When a neutral native manganese interstitial (Mnᵢ) in Ag₂MnGeTe₄ [I4̄2m] (32-atom simulation cell) is calculated with PBEsol+DMFT, the largest lasting moment of a d shell in the paramagnet is 4.172 μB and the largest instantaneous moment of a d shell is 4.234 μB.
We ran PBEsol+DMFT on Mn2Au9Ag [P4/mmm] (remark: not the ground state) and found that its largest lasting moment of a d shell in the paramagnet is 3.941 μB and its largest instantaneous moment of a d shell is 4.008 μB.